DFT results

| Formula | Space group | System | Theory | Remark | Highest optical phonon frequency at Γ [cm^-1] |
|---|---|---|---|---|---|
| MgHfZn | P4/nmm | - | PBEsol | without LO-TO splitting | 258 |
| Pt2RhCoAl4 | No. 65 | - | SevenNet-l3i5 (machine-learned potential) | without LO-TO splitting | 319 |
| W2MoSi2 | No. 127 | - | PET-OMat-S (machine-learned potential) | without LO-TO splitting | 466 |
| TiNb5B3 | R3 | - | PET-OMat-S (machine-learned potential) | without LO-TO splitting | 618 |
| Cu2SnSTe2 | No. 156 | - | MACE-MPA-0 (machine-learned potential) | without LO-TO splitting | 176 |
| C7H10O5 | P1 | at 1 GPa | r²SCAN+D3(BJ) | without LO-TO splitting | 3222 |
| Mg2CdHg3O6 | No. 12 | - | r²SCAN | without LO-TO splitting | 670 |
| ZrAu2Al | No. 194 | - | MACE-MPA-0 (machine-learned potential) | without LO-TO splitting | 264 |
| VNi6Ge6 | No. 191 | - | PBEsol | without LO-TO splitting | 372 |
| CdTaNi2 | No. 123 | - | SevenNet-l3i5 (machine-learned potential) | without LO-TO splitting | 203 |
| Hf4MgGaN2 | No. 187 | - | PET-OMat-S (machine-learned potential) | without LO-TO splitting | 524 |
| RuRhFe2P4 | Pm | - | MACE-MPA-0 (machine-learned potential) | without LO-TO splitting | 404 |
| In6Ga2N | Fm-3m | - | PBEsol | without LO-TO splitting | 212 |
| YScAl4 | No. 51 | - | SevenNet-l3i5 (machine-learned potential) | without LO-TO splitting | 373 |
| LaIr2Al2 | No. 139 | - | SevenNet-l3i5 (machine-learned potential) | without LO-TO splitting | 360 |
| Y3FeIn5 | No. 189 | - | r²SCAN | not the ground state; doubtful: the run may have ended in a false, metastable or unconverged electronic or spin state; without LO-TO splitting | 180 |
| Y2Pt6B | No. 225 | - | HSE06 | without LO-TO splitting | 526 |
| ordered Hf0.5Zr0.5STe | - | freestanding sheet, +1% uniaxial strain in its plane, at right angles to a shortest lattice vector | r²SCAN | doubtful: the k-mesh, or the interpolation on it, may be too coarse; without LO-TO splitting | 299 |
| ErHf2Ga4 | No. 139 | - | MACE-MPA-0 (machine-learned potential) | without LO-TO splitting | 197 |
| SnGe11 | No. 21 | - | PET-OMat-S (machine-learned potential) | without LO-TO splitting | 268 |
| Sc2GeO5 | No. 15 | +1% uniaxial strain along [010] | r²SCAN | without LO-TO splitting | 841 |
| Sc4PdPt2Ga | No. 166 | - | PBEsol | without LO-TO splitting | 243 |
| C10H10Cl4N2Pt | No. 12 | at 2 GPa | MACE-MPA-0+D3(BJ) (machine-learned potential) | without LO-TO splitting | 3203 |
| K2PdSe2 | No. 36 | - | PET-OMat-S (machine-learned potential) | without LO-TO splitting | 227 |